First-principles data

With r2SCAN+rVV10, we obtain for the reaction AsH3(g) → AsH2* + H* (dissociative adsorption; AsH2 goes to the In atom and H to the P atom) at two bonded surface atoms (bare In and bare P) on clean (111)A surface of InP with 2×2 reconstruction (1.80 nm² simulation cell) a d_As-In (new bond, final state) of 2.63 angstrom and a d_H-P (new bond, final state) of 1.42 angstrom.